First-principles data

* H/Si(100)-(2×1) (1 ML, one H per dimer atom), surface Si atom (bonded to H and 2 Si, and to P of the adsorbate; level with the adsorbate-free surface's top heavy atom) beside reacted PCl3 (split into Cl2P (on Si) and Cl (on Si)), adsorbed at an areal density of 0.85/nm²: r2SCAN on r2SCAN+rVV10 geometries (remark: other products may be lower) Q_Bader of Si (ground state) 0.96 e, net Bader charge of the core-ionized silicon atom, core-hole charge included -0.37 e